Computed values

| compound | space group | system | functional | remark | E_form [eV] |
|---|---|---|---|---|---|
| Ga4PAsSb2 | Pmm2, orthorhombic | neutral point defect V_Sb, 32-atom cell, from the pure elements | PET-OMat-S (machine-learned potential) | - | 2.00 |
| Pb5S2SeTe2 | C2/m, monoclinic | neutral point defect V_Te, 30-atom cell, from the pure elements | DFT (PBEsol) | doubtful | 1.57 |
| Sn3PtS7Te | R3m, rhombohedral | neutral point defect S_Sn, 24-atom cell, from the pure elements | HSE06 hybrid DFT | - | 2.91 |
| Fe2CoSn | F-43m, cubic | neutral point defect Co_Sn, 32-atom cell, from the pure elements | DFT (PBEsol) | - | 0.27 |
| GeSi4O10 | F222 | neutral O vacancy (site 1 of 3), 30-atom cell, from the pure elements | MACE-MPA-0 (machine-learned potential) | - | 5.12 |
| BeZn3SeTe3 | Cm, monoclinic | neutral point defect Se_Te (next to 4 Zn), 32-atom cell, from the pure elements | HSE06 hybrid DFT | - | -0.61 |
| Pd2CuSn | P4/mmm, tetragonal | neutral point defect V_Sn, 32-atom cell, from the pure elements | PET-OMat-S (machine-learned potential) | - | 1.84 |
| Ti4SnTe8 | I-4m2, tetragonal | neutral point defect Te_Ti, 26-atom cell, from the pure elements | r2SCAN meta-GGA | - | 3.17 |